Simulation summary

formula  case  functional  remark  quadrupole coupling C_Q of ⁷¹Ga [MHz]
non-crystalline InGaZnO4  Ga atom (bonded to 4 O; 2.48 Å from the defect) at interstitial H (charge -1; as a hydroxyl; nearest metals Zn at 2.4 Å, Ga at 2.5 Å, Ga at 2.5 Å, In at 2.7 Å and Zn at 3.2 Å)  HSE06 on r²SCAN geometries  such values missed their lab check; a learned potential made the glass; metals trap two of the electrons, and in HSE06 such forms are almost never as stable as charge +1; includes a lasting rearrangement of the glass  26.9